Computed values

| compound | symmetry | case | functional | remark | result |
|---|---|---|---|---|---|
| cubic Sr2LuAsO6 | Fm-3m | - | BLYP | - | m_h* (harmonic average over directions) 1.527 mₑ; VRH shear modulus G 77.47 GPa; VRH Young's modulus 195.3 GPa; second-order elastic constant C11 259.0 GPa; second-order elastic constant C12 74.36 GPa; second-order elastic constant C44 68.91 GPa |
| rhombohedral Ge4SSeTe2 | R3m | - | vdW-DF-cx | - | m_e* 0.29 mₑ |
| tetragonal Zn2GeTe4 | I-42m | +0.75% uniaxial deformation along [100] | GGA-PBEsol | without LO-TO splitting | maximum zone-center phonon frequency (no LO-TO splitting) 220 cm-1 |
| Pb3S2Se | P4/mmm | - | GGA-PBEsol | - | lowest ω_opt(Γ) (< 0 if imaginary) 20.96 cm-1 |
| ZnIn3PTeSe3 | P1 | - | PET-MAD-S 1.6 (machine-learned potential) | - | bulk modulus B_0 34 GPa |
| hexagonal ScZrNi4Al2 | P-6m2 | - | WC | - | theoretical band gap 0.0 eV |
| triclinic Ca6AlGa3As8 | P1 | - | GGA-PBEsol | - | longitudinal wave velocity of the polycrystalline aggregate 4.679 km s⁻¹; transverse sound velocity v_t of the polycrystalline aggregate 2.673 km s⁻¹; Debye temperature from elastic constants 308.1 K |
| Sc3Ti3W2Zn4 | I4/mmm | - | r2SCAN+D3(BJ)-ATM | - | E_form -0.1 eV/atom |
| tetragonal La2Mn4Al3GaC2 | I4mm | - | r²SCAN | - | average DOS within approximately ±0.4 eV of the Fermi level 0.431 states/eV per atom; spin polarisation of the electronic states near the Fermi level 23.92 %; highest Γ-point phonon frequency of the simulation cell 492.1 cm-1; maximum local spin moment 2.898 μB |
| tetragonal CoNi3Ga4Ge4 | I-42m | - | HSE | - | cell volume per atom 14 Å³ per atom |
| monoclinic NaLi3Be2Te4 | Cm | - | r²SCAN | - | cell volume per atom 23 Å³ per atom |
| tetragonal Rh4Ni | I4/m | - | HSE | - | bulk modulus B_0 275 GPa |